Computed values

When a germanium atom occupying a titanium lattice site (Ge<sub>Ti</sub>) in anatase titanium dioxide (charge +1, spin 1/2, about Cs symmetry, nucleus: O with 1 Ge at 1.97 Å and 2 Ti at 2.09 to 2.30 Å, with the most spin) is calculated with HSE06 hybrid DFT, the ¹⁷O A<sub>iso</sub> is -52.4 MHz, the ¹⁷O anisotropic hfi parameter (A∥ − a)/2 is -129 MHz, the ¹⁷O nuclear quadrupole coupling e²Qq/h is -13.5 MHz, the electric field gradient asymmetry parameter is 0.45, the Voronoi spin population of the atom is 0.874 electrons and the spin-up minus spin-down s occupation in the atom's PAW sphere is 0.013 electrons.
We ran r2SCAN+rVV10 on polar orthorhombic (Pca21) HfO<sub>2</sub> with Al on 3.12% of the cation sites and Nb on 3.12% of the cation sites (stress-free, one quasi-random Hf30AlNbO64 cell, lowest unconstrained path found for polarization reversal in 32 formula units) and found that its V/N<sub>cation</sub> at the transition state is 33.08 Å3 and its calculated bandgap (at the transition state) is 3.75 eV.
When an isolated neutral Ge–Ir atom pair (lowest electronic state found, classical scattering by the repulsive part of the potential, by centre-of-mass energy) is calculated with scalar-relativistic ωB97M-V (remark: not checked against measurements), the cross section for momentum transfer at an energy of 100 eV is 4.60 Å², the cross section for momentum transfer at an energy of 300 eV is 3.01 Å², the cross section for momentum transfer at an energy of 1000 eV is 1.71 Å² and the cross section for momentum transfer at an energy of 3000 eV is 0.960 Å².
We ran r2SCAN on rescaled PBEsol geometries on a substrate-free layer, 0.64 nm thick, parallel to the (10-10) plane of cobalt (Co) (P6<sub>3</sub>/mmc, hexagonal) (6 atomic layers, both faces Co-terminated and cut 0.71 Å above the next layer) and found that its maximum magnetic moment per atomic site is 1.97 Bohr magnetons, its lowest site magnetic moment (largest moment taken as positive) is 1.84 Bohr magnetons and its sum of local magnetic moments per 6-atom cell is 11.30 Bohr magnetons.
We ran RPBE on a 3-atom Cu cluster on bare C54-TiSi2(001) (lowest form found, including any reaction with the surface) (remark: the same calculation in r2SCAN+rVV10 missed its lab check; may include a change of the surface itself; it reacts with the surface, and a lower structure may well be missing; the thin slab distorts; the surface is metastable, as it has a lower form) and found that its cluster binding energy per atom vs. separated adatoms on the surface (positive = bound) is -0.15 eV, its formation energy per atom relative to the bulk metal is 0.07 eV and its average binding energy per atom of the supported cluster, free-atom reference (positive = bound) is 2.96 eV.
We ran r2SCAN+rVV10 on Ta(OMe)5 adsorbed on bare Cu(111) (coverage 0.67 per nm², intact) and found that its surface deformation energy is 0.17 eV, its adsorbate deformation energy is 1.20 eV, its interaction energy between the distorted adsorbate and distorted surface is -2.89 eV and its nonlocal dispersion component of E<sub>ads</sub> is -0.94 eV.
We ran harmonic transition-state theory on rev-vdW-DF2 on the reaction Mo(C2H5)F5* + H* → MoF5* + C2H6* on Mo(110) (remark: this method missed its lab check on barriers; only an estimate, as no saddle converged; a reactant or product has no intact minimum) and found that its common logarithm of the rate constant of the back reaction in s⁻¹ per site, at 300 °C and unit coverages is -5.2.
When an O atom (bonded to 2 In and 2 Ga; 3.95 Å from the defect) at interstitial H (charge -1; as H on metal; nearest metals Ga at 1.5 Å, Zn at 2.5 Å, In at 2.6 Å, Zn at 2.9 Å and In at 3.3 Å) in a-InGaZnO<sub>4</sub> model prepared by cooling at 270 K/ps is calculated with r2SCAN meta-GGA (remark: not checked against measurements; a learned potential made the glass; usually not the lowest form at this charge; without the cell's charged background, about 0.2 eV higher per unit of positive charge; with the core hole its sign may differ), the initial-state oxygen 1s core-electron binding energy minus its mean value in the film without defects is 0.20 eV and the initial-state oxygen 1s core-electron binding energy minus that of the same atom without the defect is 0.10 eV.
We ran PBE0-D3(BJ) on gaseous Ni(nacnac)2 (nacnac: N,N'-dimethyl-2,4-pentanediiminato) and found that its dipole moment μ is 0.03 D, its ε<sub>HOMO</sub> is -5.01 eV, its calculated HOMO-LUMO separation is 4.55 eV, its vibrational zero-point energy is 1017.4 kJ mol⁻¹, its standard molar entropy at 298 K is 671 J/(mol K) and its harmonic IR peak position of the most intense band is 1539 cm-1.
When a vacancy of La in hexagonal La2O3 (P-3m1) (net spin 1 μB at charge -2 and 0 μB at charge -3) is calculated with HSE06 hybrid DFT (remark: one charge is never the lowest (negative U); the host also self-traps holes; such energies were too low in their lab check), the vertical absorption energy for exciting a valence band electron to the defect at charge -2 is 2.44 eV.
We ran binary-encounter-Bethe (BEB) theory on Hartree-Fock orbitals with an ωB97M-V threshold on gaseous Ta(NtBu)(NEtMe)3 (name: (tert-butylimido)tris(ethylmethylamido)tantalum (TBTEMT)) (remark: not checked against measurements; Hartree-Fock's electronic state may differ from DFT's) and found that its total electron-impact ionization cross section Q<sub>ion</sub>(8 eV) is 0.110 Å², its total electron-impact ionization cross section Q<sub>ion</sub>(10 eV) is 0.828 Å², its total electron-impact ionization cross section Q<sub>ion</sub>(12 eV) is 2.25 Å², its total electron-impact ionization cross section Q<sub>ion</sub>(15 eV) is 5.98 Å², its total electron-impact ionization cross section Q<sub>ion</sub>(20 eV) is 16.1 Å² and its total electron-impact ionization cross section Q<sub>ion</sub>(30 eV) is 31.5 Å².
When gaseous OsI4⁻ (quartet, anion of: osmium tetraiodide) is calculated with PBE0-D3(BJ)//ωB97X-D3(BJ), the ΔE(quartet → sextet) excluding zero-point energy is 0.11 eV and the ΔE<sub>el</sub>(quartet → doublet) is 0.25 eV.
When As on O's site in monoclinic HfO2 (P21/c) (charge 0, spin 1/2, on the O site with 3 Hf at a mean 2.08 Å, about C1 symmetry, nucleus: O with 4 Hf at 2.13 to 2.33 Å, 2.98 Å from the atom with the most spin) is calculated with PBEsol on HSE06 geometries (remark: this charge is never the stable one), the ¹⁷O A<sub>iso</sub> is -14.0 MHz, the ¹⁷O anisotropic hfi parameter (A∥ − a)/2 is -3.47 MHz, the ¹⁷O nuclear quadrupole coupling e²Qq/h is -1.01 MHz and the Voronoi spin population of the atom is 0.028 electrons.
We ran r2SCAN-D4//ωB97X-D3(BJ) on Si atom loss on electron ionization of gas-phase Si(OSiH<sub>3</sub>) (giving rearranged SiH<sub>3</sub>O⁺ + 2e⁻) (remark: not checked against measurements) and found that its thermochemical threshold at 0 K is 11.43 eV.
When the reaction Ru(C2H5)Cp(CO)* → RuCp(CO)* + C2H5* on Ru(10-11) is calculated with optB88-vdW//rev-vdW-DF2 (remark: this method puts whole depositions too far uphill; a bond is so stretched that an adsorbate may be little more than its pieces), the reaction energy relative to isolated adsorbed species, without coadsorbate interactions is -0.41 eV.
We ran RPBE on rescaled r2SCAN geometries on a substrate-free layer, 1.76 nm thick, parallel to the (111) plane of rhodium metal (Rh) (Fm-3m, cubic) (8 atomic layers, with 8 N atoms/nm² adsorbed in an ordered layer on the top face) (remark: this method missed its lab check on elements' work functions) and found that its work function Φ averaged over both faces is 5.41 eV.